DFT results

hexagonal La$_{2}$CuGa$_{3}$ [#191]
functional: r2SCAN+rVV10
magnetic moment: 0.00 μB/atom

rhombohedral TiNbSe$_{4}$ [#160]
functional: r2SCAN+rVV10
remark: the magnetic order is undecided
magnetic moment: 0.14 μB/atom

cubic Y$_{3}$In [#221]
functional: r2SCAN
magnetic moment: 0.44 μB/atom

monoclinic Sr$_{2}$MnNF$_{5}$ [#12]
functional: r2SCAN+U
magnetic moment: 0.00 μB/atom

trigonal rubidium hexafluoroplumbate [#164]
functional: r2SCAN+rVV10
magnetic moment: 0.00 μB/atom

Li3Au2As2 [R-3m]
functional: r2SCAN
magnetic moment: 0.00 μB/atom

tetragonal K$_{2}$B$_{11}$C [#107]
functional: r2SCAN
magnetic moment: 0.00 μB/atom

KCuNiF6 [P4/nmm]
functional: r2SCAN+U
magnetic moment: 0.00 μB/atom

tetragonal BaBe(OH)$_{4}$ [#88]
functional: r2SCAN+rVV10
magnetic moment: 0.00 μB/atom

triclinic Li$_{3}$FeSiO$_{5}$ [#1]
functional: r2SCAN+U
magnetic moment: 0.00 μB/atom

cubic beryllium oxide [#225]
functional: PBE
magnetic moment: 0.00 μB/atom

monoclinic Bi$_{2}$Ir$_{3}$AsS$_{3}$ [#5]
functional: r2SCAN+D4
magnetic moment: 0.00 μB/atom

orthorhombic Rb$_{2}$CuVS$_{4}$ [#70]
functional: r2SCAN+rVV10
magnetic moment: 0.00 μB/atom

Tl2HfF6 [P-3m1]
functional: HSE06
magnetic moment: 0.00 μB/atom

K2NpF6 [P-62m]
functional: r2SCAN
magnetic moment: 0.00 μB/atom

orthorhombic TlCuMn$_{2}$Te$_{4}$ [#74]
functional: r2SCAN+rVV10
magnetic moment: 1.03 μB/atom

half-Heusler LiMgP [#216]
functional: LAK
magnetic moment: 0.00 μB/atom

CePt2Sn2 [P21/m]
functional: r2SCAN
remark: the magnetic order is undecided
magnetic moment: 0.22 μB/atom

CdCl2-type nickel chloride
functional: r2SCAN
magnetic moment: 0.00 μB/atom

tetragonal sodium permanganate [#88]
functional: r2SCAN
magnetic moment: 0.00 μB/atom

orthorhombic AgXeF$_{4}$ [#53]
functional: r2SCAN
magnetic moment: 0.00 μB/atom

trigonal Ba$_{2}$Be$_{4}$Al$_{2}$O$_{9}$ [#143]
functional: r2SCAN
magnetic moment: 0.00 μB/atom

rhombohedral Tl$_{2}$HgSb$_{2}$Te$_{5}$ [#160]
functional: r2SCAN+rVV10
magnetic moment: 0.00 μB/atom

CrSi2-type WAl$_{2}$
functional: r2SCAN
magnetic moment: 0.00 μB/atom

orthorhombic Li$_{2}$TiTeO$_{6}$ [#34]
functional: PBE
magnetic moment: 0.00 μB/atom

orthorhombic BaHgSe$_{2}$ [#57]
functional: r2SCAN+rVV10
magnetic moment: 0.00 μB/atom

hexagonal germanium telluride [#194]
functional: r2SCAN+D4
magnetic moment: 0.00 μB/atom

tetragonal YFeC [#129]
functional: PBE
magnetic moment: 0.00 μB/atom

triclinic Cs$_{12}$Ag$_{6}$F$_{19}$ [#1]
functional: r2SCAN
remark: the magnetic order is undecided
magnetic moment: 0.03 μB/atom

tetragonal Y$_{4}$AuHg$_{3}$ [#123]
functional: r2SCAN
magnetic moment: 0.00 μB/atom

monoclinic potassium cyanamide [#12]
functional: r2SCAN+rVV10
magnetic moment: 0.00 μB/atom

cubic W$_{3}$Ni$_{2}$N [#213]
functional: r2SCAN
magnetic moment: 0.00 μB/atom